According to PBE+D3(BJ), MgCdZn2O4 in P3m1 (+1.5% biaxial strain in the (0001) plane) has a m_e* of 0.17 m0.